HSE06 predicts that Zn substituting for Cd in Cu2CdSnTe4 (space group I-42m) (1 in 4) (remark: doubtful) has a calculated largest energy gap near the Fermi level of 0.632 eV.
r²SCAN+D3(BJ) gives germanium on the carbon site in monoclinic AgNCO (space group P2_1/m, no. 11) (6.25% Ge) a lattice parameter a of 3.287 angstrom, a lattice parameter b of 6.165 angstrom, a cell parameter along the c axis of 5.663 angstrom, a ⟨d⟩ from the doped site to its 2 NNs of 1.681 angstrom and a relative change in mean atomic volume of 1.077 %.
BEEF-vdW predicts that the (100) surface of Ru2CuO6 (space group P42/mnm) (6.7 Å film) (remark: doubtful: it includes the strain energy of another functional's geometry) has a surface formation energy of 0.96 J m⁻².
LDA gives Ta substituting for Mo (site 4 of 4) in Mo4Ge3Si5 (space group P4mm) (1 in 16) (remark: doubtful: it includes the strain energy of another functional's geometry) a substitutional energy of 0.20 eV.
HSE06+D3(BJ) predicts that a (11-20) film of MgHgI2 (about 8 Å thick (on the ordered crystal's own axes), with Cl for the outermost I) has a calculated band gap Eg of 2.62 eV.
HSE06 predicts that Ga2Si2O7 (space group P21/c) has an average volume per atom of 11.0 Å³ per atom.
SevenNet-l3i5 (machine-learned potential) gives chlorine on the fluorine site (next to 1 Na and 2 Y) in orthorhombic NaLiY2F8 (space group Cmcm, no. 63) (1 in 16) a substitutional energy of 2.93 eV.
rev-vdW-DF2 gives a 2D slab of hexagonal LiC12 (space group P6/mmm, no. 191) (1 layer) an E_form of -0.03 eV per atom.